Calculated properties

- InBPAs (Pmm2, No. 25), neutral phosphorus-on-boron antisite, vs. pure elements, 32 atoms/cell: DFT-LDA (remark: doubtful: it includes the strain energy of another functional's geometry) energy of formation -0.04 eV
- Sc$_3$Pt$_2$Au (P4/mmm, No. 123), neutral platinum vacancy defect, vs. pure elements, 24 atoms/cell: MACE-MPA-0 (machine-learned potential) energy of formation 2.54 eV
- MgCd$_2$Se$_3$ (Cm, No. 8), neutral magnesium self-interstitial, vs. pure elements, 24 atoms/cell: r2SCAN meta-GGA energy of formation 1.45 eV
- Ti$_3$Cu$_4$Ge$_2$ (P31m, No. 157), neutral copper-on-titanium antisite, vs. pure elements, 27 atoms/cell: HSE06 hybrid DFT (remark: doubtful: it includes the strain energy of another functional's geometry) energy of formation 1.76 eV
- NbSiC$_2$ (Pmn2$_1$, No. 31), neutral carbon vacancy defect (next to 3 Nb and 1 Si), vs. pure elements, 32 atoms/cell: HSE06 hybrid DFT (remark: doubtful: it includes the strain energy of another functional's geometry) energy of formation 1.03 eV
- TaWRu$_6$ (P4/mmm, No. 123), neutral boron at an interstitial site, vs. pure elements, 32 atoms/cell: DFT-LDA (remark: doubtful: it includes the strain energy of another functional's geometry) energy of formation -1.56 eV
- Zr$_2$In (P6$_3$/mmc, No. 194), neutral hydrogen at an interstitial site, Zr-rich environment, 36 atoms per supercell: HSE06 hybrid DFT (remark: doubtful: it includes the strain energy of another functional's geometry) energy of formation -0.43 eV
- MgZn$_5$S$_4$Se$_2$ (Cm, No. 8), neutral copper at an interstitial site, vs. pure elements, 24 atoms/cell: r2SCAN meta-GGA energy of formation 3.04 eV
- PtPd3Ni4Si8 (Pm), neutral Pd vacancy (site 1 of 3), 32-atom cell, from the pure elements: r2SCAN+SOC (remark: doubtful: it includes the strain energy of another functional's geometry) energy of formation 2.42 eV
- ZrMoSeTe$_3$ (P3m1, No. 156), neutral zirconium vacancy defect, vs. pure elements, 24 atoms/cell: HSE06 hybrid DFT (remark: doubtful: it includes the strain energy of another functional's geometry) energy of formation 4.14 eV
- VMoMn$_4$ (F$\bar{4}$3m, No. 216), neutral vanadium-on-molybdenum antisite, vs. pure elements, 24 atoms/cell: DFT-LDA (remark: doubtful: it includes the strain energy of another functional's geometry) energy of formation 0.00 eV
- W$_2$Ru$_3$Ir$_3$ (P$\bar{6}$m2, No. 187), neutral tungsten-on-ruthenium antisite, vs. pure elements, 24 atoms/cell: mBEEF (remark: doubtful: it includes the strain energy of another functional's geometry) energy of formation 0.71 eV
- CaB$_2$H$_8$ (P4$_2$/m, No. 84), neutral calcium vacancy defect, vs. pure elements, 44 atoms/cell: DFT (PBEsol) energy of formation 8.60 eV
- Ba$_2$Al$_4$Si$_3$Ge (P$\bar{4}$m2, No. 115), neutral aluminum vacancy defect (site 1 of 3), vs. pure elements, 30 atoms/cell: DFT (PBEsol) energy of formation 0.13 eV
- Ta$_3$Mo$_2$ (R$\bar{3}$m, No. 166), neutral tantalum vacancy defect (next to 6 Mo and 8 Ta), Ta-rich environment, 35 atoms per supercell: HSE06 hybrid DFT (remark: doubtful: it includes the strain energy of another functional's geometry) energy of formation 5.84 eV
- Ag$_3$SbF$_{12}$ (P$\bar{1}$, No. 2), neutral fluorine self-interstitial, vs. pure elements, 32 atoms/cell: r2SCAN+D3(BJ) energy of formation -0.07 eV
- Hf3TaS4Se4 (Cm), neutral Se vacancy (site 4 of 4), 24-atom cell, from the pure elements: TPSS (remark: doubtful: it includes the strain energy of another functional's geometry) energy of formation 3.63 eV
- VHf$_2$NbO$_8$ (Cmm2, No. 35), neutral oxygen vacancy defect (site 2 of 4), vs. pure elements, 24 atoms/cell: DFT (PBEsol) energy of formation 6.01 eV
- PbSnS2 (C2/m), neutral S vacancy (site 3 of 4), 48-atom cell, from the pure elements: r2SCAN meta-GGA (remark: doubtful: the cells may differ in a second way, such as a distortion that only some of them made, so their differences needn't come from the stated change) energy of formation 1.73 eV
- La$_3$PSe$_2$ (C2/m, No. 12), neutral phosphorus self-interstitial, vs. pure elements, 36 atoms/cell: PET-OMat-S (machine-learned potential) energy of formation 1.57 eV
- Y$_3$Cu$_9$Al$_2$ (C2/m, No. 12), neutral aluminum-on-copper antisite (10-fold site), vs. pure elements, 28 atoms/cell: PET-MAD-S 1.6 (machine-learned potential) energy of formation -0.55 eV
- HfGe$_3$O$_8$ (P2/m, No. 10), neutral oxygen vacancy defect (site 2 of 4), vs. pure elements, 48 atoms/cell: r2SCAN+D3(BJ)-ATM energy of formation 5.27 eV
- Hf2Ti3Rh (R-3m), neutral Hf-on-Ti antisite, 24-atom cell, from the pure elements: GAM (remark: doubtful: it includes the strain energy of another functional's geometry) energy of formation 0.47 eV
- Ca2AuCu3Ge4 (P-4m2), neutral Cu-on-Ge antisite (site 3 of 3), 30-atom cell, from the pure elements: PET-OMat-S (machine-learned potential) energy of formation 0.92 eV